1. non-crystalline sp² BN, reaction B-N + H2 → B-H + H-N of one molecule with one B-N bond, at the top of the reaction barrier for one typical 1.46 Å bond, first shell of the attacked B: 3 N, of the leaving N: 3 B at 119° and 129° to the bond: r²SCAN+rVV10 (remark: the glass is a bond-switching model; the attacked bond doesn't fully break) atoms-in-molecules (AIM) charge on the B undergoing attack 2.24 e, Bader charge on the leaving N atom -2.15 e, QTAIM charge of the molecule's attacking H atom -0.46 e, Bader charge of the transferred hydrogen 0.38 e
2. amorphous SiBCN containing 8 atomic percent hydrogen (modeled as Si₂₈B₂₄N₅₄C₈H₁₀), reaction B-C + H2 → B-H + H-C of one molecule with one B-C bond, at one 1.64 Å bond picked for a low transition state, with the attacked B bonded to 1 N and 2 C, and the leaving C to 2 B and 2 Si at angles of 91°, 117° and 121° to the bond, with the molecule beside it, before it reacts: r²SCAN+rVV10 (remark: the glass is a bond-switching model) atoms-in-molecules (AIM) charge on the B undergoing attack 1.92 e, Bader charge on the leaving C atom -2.56 e, QTAIM charge of the molecule's attacking H atom -0.03 e, Bader charge of the transferred hydrogen 0.02 e